{"formula": "WH₃(O)Cl + SiH₄ → WH₄(O) + SiH₃Cl (gas-phase ligand exchange)", "xc": "ωB97X-D3(BJ)", "d(W–H) of the new bond in the first product [angstrom]": 1.78, "BO_Mayer(W–H) of the new bond in product 1": 0.95, "charge on W in the first product from Hirshfeld population analysis [e]": 0.59, "new Si–Cl bond length in the second product [angstrom]": 2.05, "BO_Mayer(Si–Cl) of the new bond in product 2": 1.13, "Hirshfeld partial charge q(Si) in the second product [e]": 0.34}
{"formula": "WOF₄ + SiH₂Cl₂ → WH(O)F₃ + SiHCl₂F (gas-phase ligand exchange)", "xc": "ωB97X-D3(BJ)", "d(W–H) of the new bond in the first product [angstrom]": 1.71, "BO_Mayer(W–H) of the new bond in product 1": 0.94, "charge on W in the first product from Hirshfeld population analysis [e]": 0.90, "new Si–F bond length in the second product [angstrom]": 1.59, "BO_Mayer(Si–F) of the new bond in product 2": 1.15, "Hirshfeld partial charge q(Si) in the second product [e]": 0.43}